First-principles data

Ca2PI in R-3m; r²SCAN+rVV10; largest Brillouin scattering figure of merit n⁷p²/ρv 523 10⁻⁹ m² s/kg; pressure derivative of the average refractive index (dn/dP) 19.72 10⁻³ per GPa; maximum stress-optic coefficient 7.14 per TPa; maximum M2 (longitudinal acoustic mode) 12.48 10⁻¹⁵ s³/kg
Rb2CaH4 in I4/mmm; r²SCAN+rVV10; largest Brillouin scattering figure of merit n⁷p²/ρv 86.0 10⁻⁹ m² s/kg; pressure derivative of the average refractive index (dn/dP) 14.29 10⁻³ per GPa; maximum stress-optic coefficient 4.26 per TPa; maximum M2 (longitudinal acoustic mode) 2.82 10⁻¹⁵ s³/kg
Cs3Hg2F7 in I4/mmm; r²SCAN+rVV10; largest Brillouin scattering figure of merit n⁷p²/ρv 75.4 10⁻⁹ m² s/kg; pressure derivative of the average refractive index (dn/dP) 7.22 10⁻³ per GPa; maximum stress-optic coefficient 8.3 per TPa; maximum M2 (longitudinal acoustic mode) 4.96 10⁻¹⁵ s³/kg
Sr6N3HI2 in P-3m1; r²SCAN+rVV10; largest Brillouin scattering figure of merit n⁷p²/ρv 276.9 10⁻⁹ m² s/kg; pressure derivative of the average refractive index (dn/dP) 11.46 10⁻³ per GPa; maximum stress-optic coefficient 6.45 per TPa; maximum M2 (longitudinal acoustic mode) 10.2 10⁻¹⁵ s³/kg
monoclinic ZrO2; r²SCAN+rVV10; largest Brillouin scattering figure of merit n⁷p²/ρv 230.4 10⁻⁹ m² s/kg; pressure derivative of the average refractive index (dn/dP) 2.62 10⁻³ per GPa; maximum stress-optic coefficient 11.8 per TPa; maximum M2 (longitudinal acoustic mode) 3.21 10⁻¹⁵ s³/kg
K4HgP2 in R-3m; r²SCAN+rVV10; largest Brillouin scattering figure of merit n⁷p²/ρv 81.7 10⁻⁹ m² s/kg; pressure derivative of the average refractive index (dn/dP) 3.34 10⁻³ per GPa; maximum stress-optic coefficient 26.9 per TPa; maximum M2 (longitudinal acoustic mode) 3.12 10⁻¹⁵ s³/kg
orthorhombic perovskite SrSnO3 in Pnma; r²SCAN+rVV10; largest Brillouin scattering figure of merit n⁷p²/ρv 53.5 10⁻⁹ m² s/kg; pressure derivative of the average refractive index (dn/dP) -3.83 10⁻³ per GPa; maximum stress-optic coefficient 3.6 per TPa; maximum M2 (longitudinal acoustic mode) 2.14 10⁻¹⁵ s³/kg
Zn(NO3)2 in R3; r²SCAN+rVV10; largest Brillouin scattering figure of merit n⁷p²/ρv 218.8 10⁻⁹ m² s/kg; pressure derivative of the average refractive index (dn/dP) 11.70 10⁻³ per GPa; maximum stress-optic coefficient 25.5 per TPa; maximum M2 (longitudinal acoustic mode) 8.28 10⁻¹⁵ s³/kg
RbTl3(TeO3)2 in C2; r²SCAN+rVV10; largest Brillouin scattering figure of merit n⁷p²/ρv 883.9 10⁻⁹ m² s/kg; pressure derivative of the average refractive index (dn/dP) 58.27 10⁻³ per GPa; maximum stress-optic coefficient 32.3 per TPa; maximum M2 (longitudinal acoustic mode) 147.77 10⁻¹⁵ s³/kg
tetragonal spinel LiZnNbO4; r²SCAN+rVV10; largest Brillouin scattering figure of merit n⁷p²/ρv 132.9 10⁻⁹ m² s/kg; pressure derivative of the average refractive index (dn/dP) 2.09 10⁻³ per GPa; maximum stress-optic coefficient 6.2 per TPa; maximum M2 (longitudinal acoustic mode) 1.51 10⁻¹⁵ s³/kg
RbCl3 in Pnma; r²SCAN+rVV10; largest Brillouin scattering figure of merit n⁷p²/ρv 1466 10⁻⁹ m² s/kg; pressure derivative of the average refractive index (dn/dP) 45.32 10⁻³ per GPa; maximum stress-optic coefficient 126.35 per TPa; maximum M2 (longitudinal acoustic mode) 94.82 10⁻¹⁵ s³/kg
Cs2CeI6 in Fm-3m; r²SCAN+rVV10; largest Brillouin scattering figure of merit n⁷p²/ρv 992 10⁻⁹ m² s/kg; pressure derivative of the average refractive index (dn/dP) 98.55 10⁻³ per GPa; maximum stress-optic coefficient 92.59 per TPa; maximum M2 (longitudinal acoustic mode) 356.24 10⁻¹⁵ s³/kg